DFT results

| Crystal | Case | Theory | Remark | Result |
|---|---|---|---|---|
| ZrO<sub>2</sub> (polar orthorhombic Pca2₁) doped with La on 12.5% of the cation sublattice and charge-balanced by vacancies on 3.12% of O sites | ε<sub>xx</sub> = ε<sub>yy</sub> = 0% referred to the polar phase's (111) plane, this phase's own lowest-energy orientation, one SQS realization, Zr<sub>28</sub>La<sub>4</sub>O<sub>62</sub> | r2SCAN+rVV10 | the best-oriented polar phase is strongly distorted | effective coordination number of La 7.3; mean bond length of La 2.430 Å; effective coordination number of Zr 6.5; mean bond length of Zr 2.146 Å; effective coordination number of O 3.3; mean bond length of O 2.162 Å |
| polar orthorhombic (Pca21) Hf<sub>0.5</sub>Zr<sub>0.5</sub>O<sub>2</sub> with La on 6.25% of the cation sites and Ta on 6.25% of the cation sites | ε<sub>xx</sub> = ε<sub>yy</sub> = -2% referred to the polar phase's (001) plane, this phase's own lowest-energy orientation, one SQS realization, Hf<sub>14</sub>Zr<sub>14</sub>La<sub>2</sub>Ta<sub>2</sub>O<sub>64</sub> | r2SCAN+rVV10 | - | effective coordination number of La 6.8; mean bond length of La 2.366 Å; effective coordination number of Hf 6.7; mean bond length of Hf 2.132 Å; effective coordination number of Zr 6.7; mean bond length of Zr 2.145 Å |